compound; space group; theory; remark; mixing energy relative to CaPbSe2 and CaSnSe2 in the P4/mmm structure [meV atom⁻¹]
Ca3SnPb2Se6; C2/m; DFT (LDA); doubtful: it includes the strain energy of another functional's geometry; 0.481
Ca3PbSe6Sn2; C2/m; DFT-HSE06; doubtful: it includes the strain energy of another functional's geometry; 0.692